With r2SCANh+SOC, we obtain for ordered CuScS₀.₅Te₁.₅ in C2, no. 5 (under biaxial strain of +1.5% in the (100) plane) a calculated band gap of 0.4 eV. Calculations on Ti₃PtN in Pmmm, no. 47 with HSE06 yield a formation energy of -1.2 eV per atom. Calculations on Hf2N2S in P-3m1 with r2SCAN yield a density of 9.808 g/cm³, a mean distance to the nearest neighbour of 2.247 Å, a lattice constant a of 3.569 Å, a lattice constant c of 6.400 Å and a shortest distance from Hf to another atom of 2.108 Å. With DD-RSH-CAM, we obtain for LaZrPO₆ in P312, no. 149 a calculated smallest direct gap of 6.216 eV. With PBEsol, we obtain for CuIn4Sb4S in R3m a lowest optical phonon at the zone centre (negative if imaginary) of -87.13 cm⁻¹. With r2SCAN, we obtain for LiCuSc2S4 in I-42m a hole mass (harmonic mean over directions) of 2.580 m_e. Calculations on Sc₂HfCu in P4/mmm, no. 123 with BEEF-vdW yield a formation energy of -0.1 eV per atom. With rVV10, we obtain for ordered WS₁.₅Te₀.₅ in P3m1, no. 156 (under uniaxial strain of -2% in the [11-20] direction) a lowest optical phonon at the zone centre (negative if imaginary) of 23.00 cm⁻¹. Calculations on Mo₂Pb₃Sb in Fmm2, no. 42 (keeping the Mo₂Sn₃Sb lattice) with HSE06 yield a density of states within about 0.2 eV of the Fermi level of 0.350 states/eV per atom. With PBEsol, we obtain for InGaOSe₂ in Cc, no. 9 (remark: doubtful) a hole mass (harmonic mean over directions) of 1.030 m_e. Calculations on YGa₂AlN₄ in I-4, no. 82 with PBEsol yield a static dielectric constant of 12. Calculations on Sn4S5 in I4/m (+1.2% biaxial strain in the (110) plane) with PBEsol (remark: without LO-TO splitting) yield a highest zone-center phonon of 204 cm⁻¹.